PBE predicts that Sn$_3$Ge$_6$Se$_2$S$_4$Te$_3$ [Cm, no. 8] has an energy of mixing from SnGe2Se2Te and SnGe2S2Te in the P3m1 structure of 0.481 meV/atom.

HSE06 predicts that Sn$_3$Ge$_6$Se$_4$S$_2$Te$_3$ [Cm, no. 8] (remark: doubtful: it includes the strain energy of another functional's geometry) has an energy of mixing from SnGe2Se2Te and SnGe2S2Te in the P3m1 structure of 0.809 meV/atom.